Computed values

1. Ca₃Ga₂Si₃O₁₂ garnet: DFT (r2SCAN) conduction-band density of states effective mass 0.44 m_e, density of states effective mass of holes mdh 10.41 m_e, closest approach in energy of the next band to the lowest conduction band in the vicinity of the CBM 0.91 eV, minimum directional electron effective mass 0.45 m_e, heaviest principal electron mass 0.45 m_e, energy of the lowest opposite-spin conduction state above the conduction band minimum 0.00 eV
2. CsSrI₃ (space group #63): DFT (r2SCAN) conduction-band density of states effective mass 0.72 m_e, density of states effective mass of holes mdh 2.76 m_e, closest approach in energy of the next band to the lowest conduction band in the vicinity of the CBM 0.15 eV, minimum directional electron effective mass 0.37 m_e, heaviest principal electron mass 1.47 m_e, energy of the lowest opposite-spin conduction state above the conduction band minimum 0.00 eV
3. Sr3AgHBrF3 (space group Imm2): r2SCAN, without spin-orbit coupling, at 300 K conduction-band density of states effective mass 2.67 m_e, density of states effective mass of holes mdh 1.71 m_e
4. TlBiZr₂Se₆ (space group #148): r2SCAN, without spin-orbit coupling, at 300 K conduction-band density of states effective mass 6.70 m_e, density of states effective mass of holes mdh 5.32 m_e